Calculated properties

Hg7Cd8WSe8S8 [#1] by r²SCAN+rVV10 -> formation energy -0.4 eV per atom